With HSE06, we obtain for Ni6TiGe4 [P-6m2] a density of states within about 0.4 eV of the Fermi level of 0.384 states/eV per atom. Calculations on MnFe5Ni6 [P4/mmm] with PBEsol yield a density of states within about 0.4 eV of the Fermi level of 0.945 states/eV per atom, a spin polarisation near the Fermi level of -4.46 % and a largest spin moment on one atom of 2.562 μB. Calculations on a neutral vacancy on the zirconium sublattice in HfZrPd4In2 [P-6m2] (32 atoms per supercell) with HSE06 yield a density of states within about 0.4 eV of the Fermi level of 0.500 states/eV per atom. Calculations on Zr3NbTe8 [R-3m] with BEEF-vdW yield a density of states within about 0.4 eV of the Fermi level of 0.479 states/eV per atom. Calculations on Pd8AuSn2 [Immm] with rMS-RPBEl yield a density of states within about 0.4 eV of the Fermi level of 0.483 states/eV per atom. Calculations on a neutral tantalum self-interstitial in Cs2TaF2Br4 [C2/m] (36 atoms per supercell) with HSE06 yield a density of states within about 0.4 eV of the Fermi level of 0.235 states/eV per atom. With r2SCAN, we obtain for a neutral vacancy on the germanium sublattice (site 2 of 3) in Ti3Nb3Ge4 [Amm2] (40 atoms per supercell) a density of states within about 0.4 eV of the Fermi level of 0.493 states/eV per atom. Calculations on a neutral vacancy on the hafnium sublattice (site 1 of 2) in Hf6C5O [C2/m] (36 atoms per supercell) with r2SCAN-L yield a density of states within about 0.4 eV of the Fermi level of 0.162 states/eV per atom. Calculations on a silver-for-palladium substitution (next to 1 Bi, 7 Pd and 3 Se) in Pd4BiSe [C2/m] (site fraction 1/16) with PBEsol yield a density of states within about 0.4 eV of the Fermi level of 0.483 states/eV per atom. Calculations on Nb2Mn2FeAl [Cmcm] with PBEsol yield a density of states within about 0.4 eV of the Fermi level of 0.988 states/eV per atom, a spin polarisation near the Fermi level of 33.95 %, a shear modulus (Hill average) of 102.2 GPa, a Young's modulus (Hill average) of 265.0 GPa, a highest zone-centre vibration of the computed cell of 450.1 cm⁻¹ and a largest spin moment on one atom of 1.525 μB. With rMS-RPBEl, we obtain for a bismuth-for-arsenic substitution in tetragonal Cu3AsS4 (site fraction 1/4) a density of states within about 0.4 eV of the Fermi level of 0.342 states/eV per atom. With r2SCAN+rVV10, we obtain for IrPdNi4Ge4Si2 [I4mm] a density of states within about 0.4 eV of the Fermi level of 0.450 states/eV per atom and an energy of mixing from PdNi2Ge2Si and IrNi2Ge2Si in the P4mm structure of -3.960 meV/atom. With r2SCAN+D3(BJ)-ATM, we obtain for a thallium-for-indium substitution in Sr2Pt4Zn3In [P-4m2] (site fraction 1/4) a density of states within about 0.4 eV of the Fermi level of 0.338 states/eV per atom. With r2SCAN+SOC, we obtain for a neutral vacancy on the strontium sublattice in Sr2Cu4GeP3 [P-4m2] (40 atoms per supercell) a density of states within about 0.4 eV of the Fermi level of 0.335 states/eV per atom. Calculations on a neutral vacancy on the iridium sublattice (site 3 of 3) in Ir3NiSi2 [P-4m2] (24 atoms per supercell) with LDA yield a density of states within about 0.4 eV of the Fermi level of 0.634 states/eV per atom. Calculations on NiAs-type PtSn [P63/mmc] with rev-vdW-DF2 yield a density of states within about 0.4 eV of the Fermi level of 0.365 states/eV per atom. Calculations on Au5Cu [P-62m] with HSE06 yield a density of states within about 0.4 eV of the Fermi level of 0.272 states/eV per atom. With r2SCAN, we obtain for a cobalt-for-platinum substitution in PtAgF4 [Fmmm] (site fraction 1/4) a density of states within about 0.4 eV of the Fermi level of 0.810 states/eV per atom, a spin polarisation near the Fermi level of -29.82 %, a net spin moment of the cell of 3.537 μB and a largest spin moment on one atom of 1.848 μB. Calculations on a neutral Y vacancy in YSc2S3 [P-3m1] (24-atom cell) with v2-sregTM yield a density of states within about 0.4 eV of the Fermi level of 0.448 states/eV per atom. Calculations on Al substituting for Ga (site 1 of 2) in Ti8Ga4CN3 [P-3m1] (8.33% Al) with PBEsol yield a density of states within about 0.4 eV of the Fermi level of 0.423 states/eV per atom. With r2SCAN, we obtain for a neutral magnesium-on-copper antisite defect in MgCu6O8 [Fm-3m] (30 atoms per supercell) a density of states within about 0.4 eV of the Fermi level of 0.394 states/eV per atom. Calculations on NdTl3 [Pm-3m] with SOGGA yield a density of states within about 0.4 eV of the Fermi level of 1.902 states/eV per atom and a largest spin moment on one atom of 3.158 μB. With r2SCAN, we obtain for Zr substituting for Y (6-fold site) in YCo3Ga2 [P6/mmm] (1 in 6) a density of states within about 0.4 eV of the Fermi level of 0.659 states/eV per atom, a spin polarisation near the Fermi level of -31.51 %, a net spin moment of the cell of 20.14 μB and a largest spin moment on one atom of 1.858 μB. Calculations on Hf3Zr3GaSb2 [P-62m] with PBEsol+SOC yield a density of states within about 0.4 eV of the Fermi level of 0.437 states/eV per atom.